silicon (100)-(2×1) surface whose dimers each carry one NH₂ and one H, with NH₂ always on the same side of the row, etch step (*Si)2(*SiH)Si(NH2) + HF(g) → (*Si)(*SiH)SiF(NH2) + *SiH (HF breaking the Si-Si back bond), cell area 1.18 nm²; r2SCAN+rVV10; length of the newly formed Si–F bond in the product: 1.62 angstrom; length of the newly formed Si–H bond in the product: 1.49 angstrom